DFT results

Within r²SCANh, La2Ti3O9 [C2/m] is found to have a calculated band gap Eg of 3.34 eV.
Within DFT-HSE06, TiNb2SbTe6 [No. 42] is found to have a calculated band gap Eg of 0.86 eV.
In experiments on SiC (P63mc), the band gap is 3.2 eV (2H). Within an optimally tuned hybrid, 2H-SiC is found to have a calculated band gap Eg of 3.47 eV.
LuTiTaO6 [No. 30] was studied in DFT-HSE06, where its calculated band gap Eg equals 5.27 eV.
Within r²SCANh, RbMn4O8 [No. 8] is found to have a calculated band gap Eg of 1.67 eV.
In2SbSe2 [No. 12] was studied in DFT-HSE06, where its calculated band gap Eg equals 1.06 eV.
HgCd3SnTe6 [No. 9] was studied in DFT-HSE06, where its calculated band gap Eg equals 0.64 eV.
In experiments on WO3 (P21/c), the band gap is 2.7 eV (indirect). WO3 [No. 173] was studied in DFT-r2SCAN, where its calculated band gap Eg equals 2.44 eV.